Relaxed structures from a DFT study of SiHI2 adsorbed on Si-terminated Mo3Si(110) precovered with 3.7 N(CH3)2 per nm²

They can include metastable forms and reference structures, such as a clean host or a free molecule. Learned potentials proposed many of the starting structures, and made any amorphous part.

A slab (C10H31I2Mo48N5Si25), relaxed in rev-vdW-DF2 with the first 32 atoms held:
121
Lattice="11.9807 0 0 -3.9936 11.2955 0 0 0 22.5" pbc="T T F"
Si 5.99 0 6
Si 9.984 1.412 6
Si 1.997 2.824 6
Si 5.99 4.236 6
Si -1.997 5.648 6
Si 1.997 7.06 6
Si 5.99 8.472 6
Si -1.997 9.884 6
Mo 0.499 0.706 6.865
Mo 3.494 0.706 6.865
Mo -0.499 3.53 6.865
Mo 8.486 3.53 6.865
Mo 4.493 6.354 6.865
Mo 7.488 6.354 6.865
Mo 0.499 9.178 6.865
Mo 3.494 9.178 6.865
Mo 7.987 0.706 7.729
Mo 5.99 2.118 7.729
Mo 3.994 3.53 7.729
Mo 1.997 4.942 7.729
Mo 0 6.354 7.729
Mo -1.997 7.766 7.729
Mo 7.987 9.178 7.729
Mo 5.99 10.589 7.729
Mo 1.498 2.118 8.594
Mo 10.483 2.118 8.594
Mo 6.489 4.942 8.594
Mo 9.485 4.942 8.594
Mo 2.496 7.766 8.594
Mo 5.491 7.766 8.594
Mo -1.498 10.589 8.594
Mo 1.498 10.589 8.594
Si 8 2.818 9.429
Si -0.012 4.223 9.432
Si 3.98 5.665 9.41
Si 7.999 7.064 9.421
Si -0.007 8.477 9.445
Si 3.992 9.894 9.435
Si -3.977 11.283 9.438
Si 3.992 1.413 9.467
Mo 9.448 0.626 10.34
Mo 6.522 0.777 10.333
Mo 5.441 3.481 10.316
Mo 2.541 3.608 10.318
Mo 1.394 6.294 10.303
Mo -1.402 6.416 10.348
Mo 6.539 9.279 10.297
Mo -2.505 9.068 10.367
Mo 1.988 0.693 11.147
Mo -0.017 2.098 11.131
Mo 7.975 4.939 11.112
Mo 5.996 6.371 11.102
Mo 3.993 7.787 11.113
Mo 1.954 9.166 11.135
Mo 9.991 3.516 11.18
Mo -0.007 10.579 11.18
Mo 7.529 2.259 12.014
Mo 3.596 5.102 11.963
Mo 8.352 7.621 12.026
Mo 4.499 2.107 12.143
Mo 4.348 10.478 12.082
Mo 7.582 10.722 12.138
Mo 0.446 4.797 12.189
Mo -0.452 7.721 12.48
Si 1.997 6.992 12.637
Si 6.027 8.578 12.645
Si 5.978 0.052 12.748
Si 2.008 2.823 12.666
Si 9.944 5.663 12.676
Si -2.075 9.899 12.742
Si 9.894 1.338 12.77
Si 5.999 4.282 12.838
H 0.699 4.677 14.006
N 10.872 0.518 14.141
N 3.141 2.52 14.075
H 0.35 2.053 14.24
N -1.418 9.069 14.228
N 3.066 10.848 14.164
H 2.736 0.478 14.299
H 4.939 6.521 14.331
H 2.446 8.827 14.28
H 3.369 4.611 14.42
Si 0.043 6.164 14.377
H 0.368 10.165 14.429
N 6.192 4.831 14.501
H 7.737 1.508 14.638
H 8.751 7.99 14.594
H 5.433 10.364 14.694
C -0.162 1.346 14.901
C 3.099 1.317 14.901
C 2.873 9.605 14.923
H 7.692 3.447 15.013
C 3.342 3.659 14.976
C 7.269 0.645 15.132
C 5.589 6.021 15.064
C -2.43 8.513 15.145
C -0.337 9.609 15.059
C 6.27 10.912 15.133
H 4.114 1.093 15.267
H 3.838 9.235 15.311
H 0.574 0.689 15.388
H 6.367 6.745 15.387
H 4.287 3.548 15.525
C 6.92 4.065 15.491
H 7.024 10.178 15.466
H 6.307 0.973 15.567
H 0.188 8.784 15.558
H 11.29 1.926 15.678
H 2.507 3.72 15.695
H -2.888 9.329 15.735
H 2.443 1.459 15.779
H -1.965 7.796 15.836
H 2.205 9.765 15.785
H -0.74 10.274 15.844
H 9.93 0.187 16.017
H 7.916 0.313 15.954
I -1.641 4.934 15.959
H 4.969 5.783 15.951
H 6.26 3.406 16.097
H 7.431 4.747 16.189
I 1.759 6.566 16.308

A slab (C10H31I2Mo48N5Si25), relaxed in rev-vdW-DF2 with the first 32 atoms held:
121
Lattice="11.9807 0 0 -3.9936 11.2955 0 0 0 22.5" pbc="T T F"
Si 5.99 0 6
Si 9.984 1.412 6
Si 1.997 2.824 6
Si 5.99 4.236 6
Si -1.997 5.648 6
Si 1.997 7.06 6
Si 5.99 8.472 6
Si -1.997 9.884 6
Mo 0.499 0.706 6.865
Mo 3.494 0.706 6.865
Mo -0.499 3.53 6.865
Mo 8.486 3.53 6.865
Mo 4.493 6.354 6.865
Mo 7.488 6.354 6.865
Mo 0.499 9.178 6.865
Mo 3.494 9.178 6.865
Mo 7.987 0.706 7.729
Mo 5.99 2.118 7.729
Mo 3.994 3.53 7.729
Mo 1.997 4.942 7.729
Mo 0 6.354 7.729
Mo -1.997 7.766 7.729
Mo 7.987 9.178 7.729
Mo 5.99 10.589 7.729
Mo 1.498 2.118 8.594
Mo 10.483 2.118 8.594
Mo 6.489 4.942 8.594
Mo 9.485 4.942 8.594
Mo 2.496 7.766 8.594
Mo 5.491 7.766 8.594
Mo -1.498 10.589 8.594
Mo 1.498 10.589 8.594
Si 0.015 0.001 9.424
Si 3.98 1.409 9.434
Si 7.977 2.825 9.447
Si -0.005 4.231 9.426
Si 3.988 5.657 9.442
Si 7.993 7.055 9.449
Si 0.025 8.469 9.449
Si 3.996 9.884 9.454
Mo 6.531 0.743 10.331
Mo 9.439 0.651 10.331
Mo 5.417 3.469 10.324
Mo 2.515 3.644 10.304
Mo 1.438 6.273 10.322
Mo -1.412 6.415 10.305
Mo -2.502 9.086 10.335
Mo 6.537 9.268 10.317
Mo 2.009 0.693 11.125
Mo 0 2.122 11.137
Mo 9.989 3.525 11.127
Mo 5.992 6.359 11.138
Mo 4 7.763 11.121
Mo 7.965 4.932 11.158
Mo 1.997 9.193 11.174
Mo -0.005 10.563 11.157
Mo 4.417 1.996 11.994
Mo 7.603 10.722 11.986
Mo 7.497 2.128 12.053
Mo 3.598 5.067 12.144
Mo 8.443 7.726 12.051
Mo 4.441 10.547 12.112
Mo 0.39 4.824 12.219
Mo -0.434 7.796 12.223
Si 2.059 2.901 12.641
Si 9.938 5.683 12.648
Si 5.973 4.129 12.745
Si 1.998 6.977 12.657
Si 6.035 8.515 12.699
Si 9.99 1.429 12.817
Si 6.025 0.027 12.892
Si -2.007 9.87 12.859
N 4.916 4.684 14.146
H 0.39 4.872 14.067
N 5.25 9.427 14.091
Si -0.116 6.444 14.309
H 5.754 6.621 14.296
H 3.519 8.22 14.315
H 2.604 0.971 14.45
N 10.094 1.94 14.492
H 1.488 8.964 14.453
H 7.05 10.502 14.5
H 0.194 1.85 14.586
H 8.075 2.521 14.63
H 4.228 2.721 14.583
N -2.27 10.355 14.552
N 1.627 11.056 14.589
C 4.16 8.879 14.911
C 5.36 5.834 14.951
H 8.775 8.532 15.049
H 0.006 9.722 15.005
C 6.174 10.087 15.024
C 4.394 3.682 15.093
C 1.103 9.788 15.064
C 2.264 0.242 15.199
H 6.254 1.651 15.228
C -0.664 1.979 15.259
C 8.898 2.156 15.275
H 3.563 9.712 15.303
H 3.432 4.028 15.507
H 4.509 6.218 15.53
C -2.649 9.349 15.53
H 5.657 10.905 15.544
C 5.85 0.724 15.646
H 6.163 5.529 15.647
I 9.71 5.685 15.715
H 1.504 0.714 15.843
H 8.544 1.238 15.784
H -0.557 2.948 15.78
H 4.564 8.31 15.764
H 6.527 9.357 15.772
H 5.109 3.533 15.921
H -0.878 11.282 15.853
H 11.352 1.18 16.029
H 9.076 2.925 16.043
H -1.765 8.903 16.027
H 1.408 9.614 16.109
H 4.918 0.97 16.189
H -3.281 9.799 16.317
H 6.565 0.329 16.395
I 1.49 6.418 16.371

A slab (C10H31I2Mo48N5Si25), relaxed in rev-vdW-DF2 with the first 32 atoms held:
121
Lattice="11.9807 0 0 -3.9936 11.2955 0 0 0 22.5" pbc="T T F"
Si 5.99 0 6
Si 9.984 1.412 6
Si 1.997 2.824 6
Si 5.99 4.236 6
Si -1.997 5.648 6
Si 1.997 7.06 6
Si 5.99 8.472 6
Si -1.997 9.884 6
Mo 0.499 0.706 6.865
Mo 3.494 0.706 6.865
Mo -0.499 3.53 6.865
Mo 8.486 3.53 6.865
Mo 4.493 6.354 6.865
Mo 7.488 6.354 6.865
Mo 0.499 9.178 6.865
Mo 3.494 9.178 6.865
Mo 7.987 0.706 7.729
Mo 5.99 2.118 7.729
Mo 3.994 3.53 7.729
Mo 1.997 4.942 7.729
Mo 0 6.354 7.729
Mo -1.997 7.766 7.729
Mo 7.987 9.178 7.729
Mo 5.99 10.589 7.729
Mo 1.498 2.118 8.594
Mo 10.483 2.118 8.594
Mo 6.489 4.942 8.594
Mo 9.485 4.942 8.594
Mo 2.496 7.766 8.594
Mo 5.491 7.766 8.594
Mo -1.498 10.589 8.594
Mo 1.498 10.589 8.594
Si 7.995 2.83 9.427
Si -0.007 4.22 9.436
Si 3.984 5.651 9.418
Si 7.993 7.049 9.431
Si -3.976 11.289 9.425
Si 3.994 1.426 9.457
Si 0.014 8.479 9.453
Si 3.989 9.898 9.455
Mo 9.44 0.641 10.338
Mo 6.542 0.784 10.311
Mo 5.439 3.467 10.334
Mo 2.527 3.615 10.334
Mo 1.394 6.297 10.312
Mo -1.394 6.419 10.334
Mo -2.478 9.05 10.338
Mo 6.541 9.253 10.3
Mo 1.997 0.696 11.129
Mo 9.982 3.517 11.148
Mo 7.97 4.928 11.126
Mo 5.981 6.346 11.139
Mo 3.987 7.768 11.1
Mo 0.02 10.607 11.142
Mo -0.036 2.089 11.157
Mo 1.988 9.194 11.172
Mo 3.573 5.103 11.999
Mo 8.375 7.652 12.008
Mo 7.582 10.657 11.982
Mo 4.443 2.084 12.137
Mo 7.555 2.21 12.059
Mo 4.447 10.52 12.127
Mo 0.403 4.805 12.197
Mo -0.447 7.75 12.445
Si 1.981 7.004 12.647
Si 6.064 0.121 12.699
Si 1.947 2.816 12.671
Si 9.923 5.675 12.664
Si 5.984 8.489 12.689
Si -2.022 9.902 12.701
Si 9.956 1.385 12.845
Si 6.008 4.214 12.824
H 0.577 4.701 14.038
N 3.026 2.553 14.11
H 3.353 8.327 14.238
N -1.278 9.195 14.209
N 5.245 9.274 14.165
H 0.478 10.385 14.278
H 2.614 0.512 14.372
H 0.335 1.538 14.404
H 3.278 4.662 14.406
Si -0.048 6.211 14.351
H 5.709 6.57 14.428
N 10.238 1.492 14.58
N 6.124 4.524 14.553
H 7.098 10.207 14.636
H 8.938 8.126 14.736
C 4.089 8.768 14.917
C -0.12 9.744 14.937
C 2.914 1.377 14.973
H 6.426 2.501 15.046
C 3.143 3.728 14.983
H 8.221 1.199 15.094
C 6.262 9.701 15.141
C -0.434 1.633 15.18
C 6.003 5.824 15.176
C -2.241 8.708 15.215
H 0.512 8.926 15.306
H 3.891 1.18 15.441
C 6.454 3.495 15.518
H 3.609 9.604 15.455
C 9.17 1.505 15.559
H 2.221 3.843 15.578
H 6.959 6.142 15.639
H -0.315 2.61 15.687
H 3.993 3.62 15.666
H 4.389 8.008 15.658
H 6.659 8.82 15.681
H -2.688 9.568 15.749
H 2.171 1.537 15.776
I 9.996 5.175 15.82
H -0.459 10.325 15.81
H -0.264 0.839 15.939
H 7.457 3.664 15.941
H -1.733 8.068 15.949
H 5.819 10.382 15.876
H 9.051 2.505 16.003
H 5.231 5.803 15.973
H 9.39 0.816 16.396
H 5.746 3.501 16.371
I 1.53 6.595 16.382

A slab (C10H30Mo48N5Si24), relaxed in rev-vdW-DF2 with the first 32 atoms held:
117
Lattice="11.9807 0 0 -3.9936 11.2955 0 0 0 22.5" pbc="T T F"
Si 5.99 0 6
Si 9.984 1.412 6
Si 1.997 2.824 6
Si 5.99 4.236 6
Si -1.997 5.648 6
Si 1.997 7.06 6
Si 5.99 8.472 6
Si -1.997 9.884 6
Mo 0.499 0.706 6.865
Mo 3.494 0.706 6.865
Mo -0.499 3.53 6.865
Mo 8.486 3.53 6.865
Mo 4.493 6.354 6.865
Mo 7.488 6.354 6.865
Mo 0.499 9.178 6.865
Mo 3.494 9.178 6.865
Mo 7.987 0.706 7.729
Mo 5.99 2.118 7.729
Mo 3.994 3.53 7.729
Mo 1.997 4.942 7.729
Mo 0 6.354 7.729
Mo -1.997 7.766 7.729
Mo 7.987 9.178 7.729
Mo 5.99 10.589 7.729
Mo 1.498 2.118 8.594
Mo 10.483 2.118 8.594
Mo 6.489 4.942 8.594
Mo 9.485 4.942 8.594
Mo 2.496 7.766 8.594
Mo 5.491 7.766 8.594
Mo -1.498 10.589 8.594
Mo 1.498 10.589 8.594
Si 0.009 0.005 9.422
Si 3.986 1.406 9.426
Si -0.004 4.226 9.428
Si 4 5.653 9.445
Si 7.987 7.053 9.449
Si 0.017 8.476 9.436
Si 7.977 2.832 9.454
Si 3.994 9.879 9.464
Mo 6.536 0.738 10.332
Mo 9.437 0.655 10.322
Mo 5.426 3.462 10.332
Mo 2.548 3.627 10.306
Mo 1.452 6.259 10.322
Mo -1.431 6.432 10.312
Mo -2.535 9.105 10.323
Mo 6.526 9.263 10.319
Mo 2.008 0.699 11.127
Mo -0.001 2.129 11.133
Mo 9.994 3.538 11.129
Mo 3.991 7.751 11.141
Mo -0.003 10.569 11.145
Mo 7.988 4.945 11.178
Mo 5.992 6.356 11.153
Mo 1.992 9.173 11.169
Mo 4.424 1.967 11.993
Mo 7.57 10.736 11.982
Mo 7.494 2.117 12.06
Mo 0.451 4.861 12.11
Mo 8.45 7.73 12.053
Mo -0.467 7.829 12.084
Mo 4.456 10.561 12.115
Mo 3.588 5.037 12.161
Si 2.054 2.897 12.643
Si 5.995 4.141 12.731
Si -1.948 5.717 12.69
Si 1.951 6.97 12.685
Si 6.056 8.52 12.716
Si 9.959 1.41 12.828
Si -2.037 9.884 12.819
Si 2.022 11.272 12.892
N 5.273 9.415 14.121
N 4.909 4.604 14.154
H 5.607 6.585 14.328
H 3.547 8.211 14.311
H 0.274 9.402 14.368
H 2.341 0.965 14.473
N 10.085 2.008 14.492
H 4.365 2.58 14.537
H 8.126 2.784 14.529
H 7.072 10.486 14.524
N -2.195 10.233 14.555
N 1.664 10.965 14.608
H 0.104 1.451 14.666
H 9.392 3.982 14.885
C 4.196 8.843 14.93
C 9.102 2.915 15.033
C 5.275 5.765 14.974
H 8.974 8.335 14.975
C 6.173 10.12 15.047
C -0.615 2.124 15.145
H -0.202 3.156 15.075
C 4.48 3.537 15.071
C 1.019 9.759 15.095
C 2.224 0.159 15.212
H 6.647 1.411 15.219
H 1.722 8.925 15.277
H 3.608 9.662 15.356
H 3.504 3.795 15.519
C -2.516 9.173 15.496
H 5.658 10.989 15.487
H 4.401 6.088 15.56
H 3.186 0.045 15.738
C 6.179 0.521 15.659
H 6.096 5.511 15.673
H 4.606 8.245 15.763
H 5.224 3.402 15.877
H 6.495 9.432 15.85
H 1.477 0.467 15.966
H -1.613 8.774 15.999
H 8.961 2.744 16.119
H 0.508 9.958 16.052
H 11.287 1.865 16.22
H 6.943 0.013 16.283
H 5.371 0.85 16.342
H -3.196 9.55 16.28
